Calculated properties

PBE+D3(BJ) run on Mg2CdHg3Te6 (C2) (remark: doubtful: it includes the strain energy of another functional's geometry) finished: mixing energy relative to MgHg2Te3 and MgCd2Te3 in the I-4m2 structure = 0.942 meV per atom